{"compound": "Cu2LuTbO2Se2", "space_group": "P4mm", "method": "HSE06", "remark": "4f levels left out", "theoretical minimum direct energy gap [eV]": 2.28}